Task: estimate the HSE12+SOC result for AlLiSe4Zn2 in I-4, no. 82.
Answer: theoretical band gap E_g 3.22 eV

Task: estimate the HSE06 result for NaAgI6 in P-1 (-0.75% biaxial strain in the (001) plane).
Answer: theoretical band gap E_g 0.87 eV

Task: estimate the PBEsol result for BiPd8Si2 in C2/m, no. 12.
Answer: theoretical band gap E_g 0.00 eV

Task: estimate the MS-PBEl result for brownmillerite-type In2O5Sr2 (-0.8% biaxial strain in the (100) plane).
Answer: theoretical band gap E_g 1.20 eV

Q: What does PBEsol give for Sr2V2O5 in Pmmm?
A: The theoretical band gap E_g is 0.00 eV.

Task: estimate the HSE06 result for LiS in P63/mmc, no. 194 (+1.5% biaxial strain in the (0001) plane).
Answer: theoretical band gap E_g 2.35 eV

Q: What does HISS give for Co3MnNi2Pt2 in P-4m2, no. 115 (at 4 GPa)?
A: The theoretical band gap E_g is 0.00 eV.

Task: estimate the HSE12 result for Ag2Mo3NbW2 in Pmm2, no. 25 (at 3 GPa) (remark: doubtful: it relaxed to a cell whose proportions differ from the given one's by over 8%).
Answer: theoretical band gap E_g 0.00 eV

Q: What does LDA+U give for GeMnS3 in Cmcm, no. 63?
A: The theoretical band gap E_g is 0.00 eV.

Task: estimate the PBEsol+DMFT result for AlCCuFe2 in P4/mmm, no. 123.
Answer: theoretical band gap E_g 0.00 eV

Q: What does r2SCAN give for BeHg3SeTe3 in Amm2, no. 38 (at 2 GPa) (remark: doubtful: the gap is so narrow that the bands may be crossed or inverted)?
A: The theoretical band gap E_g is 0.14 eV.

Q: What does SCAN0 give for C16H12N8O2 in P-1, no. 2?
A: The theoretical band gap E_g is 3.91 eV.

Task: estimate the DD-RSH-CAM result for HfSSe in P63mc.
Answer: theoretical band gap E_g 1.46 eV

Q: What does HSE06 give for Cu2MnPt in P4/mmm, no. 123?
A: The theoretical band gap E_g is 0.00 eV.

Q: What does PBEsol give for LiSeAsS in Cm?
A: The theoretical band gap E_g is 0.43 eV.

Q: What does evGW0@r²SCAN give for PbFCl-type FSY?
A: The theoretical band gap E_g is 3.00 eV.

Task: estimate the r2SCAN result for Ba2Cl2Fe2OSe2 in I4/mmm, no. 139.
Answer: theoretical band gap E_g 0.00 eV

Q: What does LDA give for CaGe2P2 in R-3m, no. 166 (-0.8% biaxial strain in the (0001) plane)?
A: The theoretical band gap E_g is 0.00 eV.

Q: What does OFR2 give for As2SnTeSe4 in P1 (on the lattice of Sb2SnTeSe4)?
A: The theoretical band gap E_g is 1.00 eV.

Task: estimate the rVV10 result for C7BrF4N in Pna21.
Answer: theoretical band gap E_g 3.11 eV

Task: estimate the GW (G0W0 from HSE06) result for Al3As3InN in Pmm2, no. 25.
Answer: theoretical band gap E_g 1.29 eV

Task: estimate the optB88-vdW result for Ni2Si3W in Pmc21, no. 26 (+1.5% biaxial strain in the (100) plane, other dimensions held).
Answer: theoretical band gap E_g 0.00 eV

Q: What does r2SCAN give for Ga2O2ScY5 in Amm2, no. 38 (+4.5% shear strain between [010] and [100])?
A: The theoretical band gap E_g is 0.00 eV.

Q: What does PBEsol+DMFT give for CoMoPt2 in Cmcm, no. 63?
A: The theoretical band gap E_g is 0.00 eV.

Task: estimate the LDA result for CrN in I4/mmm, no. 139 (-2% uniaxial strain along [100]).
Answer: theoretical band gap E_g 0.00 eV

Q: What does DD-r²SCANH give for Be2S3TeZn2 in Cm, no. 8?
A: The theoretical band gap E_g is 2.55 eV.

Task: estimate the HSE06+D3(BJ) result for BiFS in P63mc, no. 186.
Answer: theoretical band gap E_g 2.34 eV

Q: What does r2SCAN give for Mg3HgZn2S6 in Cm?
A: The theoretical band gap E_g is 2.32 eV.

Q: What does HSE06 give for Co2NbSi4Ta in P-4m2, no. 115 (on the lattice of TaNbCo2Al4)?
A: The theoretical band gap E_g is 0.00 eV.

Q: What does BEEF-vdW give for Li2BeSiTe4 in P1?
A: The theoretical band gap E_g is 0.61 eV.

Q: What does HSE06 give for Fe13Ge3 in Pm-3m, no. 221 (-1.5% uniaxial strain along [110])?
A: The theoretical band gap E_g is 0.00 eV.

Task: estimate the PBEsol+D3 result for AgCu7 in P-6m2, no. 187 (+0.75% biaxial strain in the (10-10) plane).
Answer: theoretical band gap E_g 0.00 eV